Formula  Space group  System  Functional  ΔE_sub [eV]
Pt2Si3  P6_3/mmc  Ni(Si) (4-fold site), substituted fraction x = 1/18  PBEsol  0.48
La2Ir3PdAl4  P-4m2  Au(Pd), substituted fraction x = 1/4  HSE06  1.01